DFT results

yttrium aluminum silicide (YAlSi) (P-6m2, no. 187) / r²SCAN+rVV10 / formation energy per atom: -0.7 eV atom⁻¹
Na3Sb2Br9 (C2, no. 5) / r2SCAN / atomic volume: 34 A^3/atom